First-principles data

Crystal, Space group, System, Theory, Remark, Result
F-43m SiGe host with zinc incorporated at 3.12% of the silicon lattice positions (7.3×10²⁰ cm⁻³), -, "chemically ordered alloy, periodic neutral impurities, r2SCAN lattice of the undoped host, spin-orbit coupling neglected", LAK on r²SCAN geometries, "not checked against measurements; the band is ill-defined at some k-points; the mass is rough, as the band is strongly mixed", "band velocity relative to the undoped band's (corrected for the array's band folding, at the Fermi surface) 0.94"
O vacancy with 2 N in place of 2 O beside it near the interface of amorphous HfO2 on monolayer WS2, -, "in the amorphous HfO2, 1.1 Å away from interface 1", r²SCAN+rVV10, one site in one model; a metastable level in HSE06; includes a wider rearrangement of the stack; the same calculation in HSE06 missed its lab check, transition level above valence band of monolayer WS2 (+1/0) 0.22 eV
Mg_2 on unpassivated Si(100) p(2×2) (buckled-dimer reconstruction), -, no chemical reaction with the support, HSE06+D3(BJ)//r²SCAN+rVV10, the same calculation in r2SCAN+rVV10 missed its lab check, energy of the heaped or upright form less the flat-lying form 1.50 eV
cubic yttrium sesquioxide, No. 206, "Al at the Y position neighboring Al at the Y position (Al_Y–Al_Y), charge 0, on the Y site with 6 O at 2.25 to 2.33 Å and the Y site with 6 O at 2.28 Å, atom: Al with 5 O at 1.85 to 2.05 Å, part of the defect", r²SCAN ΔSCF, "such values missed their lab check, which had only other elements", core-level Al 2p binding-energy shift (relative to Al on Y's site at charge 0) -0.01 eV; initial-state part of the Al 2p shift (relative to Al on Y's site at charge 0) 0.07 eV; final-state (screening) part of the Al 2p shift (relative to Al on Y's site at charge 0) -0.08 eV